Fe2Sn(PO4)3 [R-3c, #167] by r2SCAN+U => mean Bader basin volume (Fe) 7.6 Å³, mean Bader basin volume (Sn) 16.2 Å³, mean Bader basin volume (P) 2.8 Å³, mean Bader basin volume (O) 15.4 Å³
NaMnBr3 [R-3] by r2SCAN+U+rVV10 => mean Bader basin volume (Na) 9.5 Å³, mean Bader basin volume (Mn) 12.3 Å³, mean Bader basin volume (Br) 37.7 Å³
FePt4 [R-3m, #166] by DFT-r2SCAN => mean Bader basin volume (Fe) 10.4 Å³, mean Bader basin volume (Pt) 15.9 Å³
BaNiCuGe2 [I-4m2, #119] by DFT-r2SCAN => mean Bader basin volume (Ba) 26.3 Å³, mean Bader basin volume (Ni) 15.6 Å³, mean Bader basin volume (Cu) 15.2 Å³, mean Bader basin volume (Ge) 23.0 Å³
V4ZnGa3 [Pmna, #53] by DFT-r2SCAN => mean Bader basin volume (V) 12.0 Å³, mean Bader basin volume (Zn) 14.6 Å³, mean Bader basin volume (Ga) 16.3 Å³
Zr5TiRh6 [C2/m, #12] by DFT-r2SCAN => mean Bader basin volume (Zr) 13.7 Å³, mean Bader basin volume (Ti) 9.4 Å³, mean Bader basin volume (Rh) 22.0 Å³
Y3RhPt2 [Cmmm, #65] by DFT-r2SCAN => mean Bader basin volume (Y) 14.4 Å³, mean Bader basin volume (Rh) 25.7 Å³, mean Bader basin volume (Pt) 27.7 Å³
ordered Fr2K0.5Li0.5GaF6 [R-3m, #166] by DFT-r2SCAN => mean Bader basin volume (Fr) 37.5 Å³, mean Bader basin volume (K) 18.4 Å³, mean Bader basin volume (Li) 2.9 Å³, mean Bader basin volume (Ga) 6.5 Å³, mean Bader basin volume (F) 15.1 Å³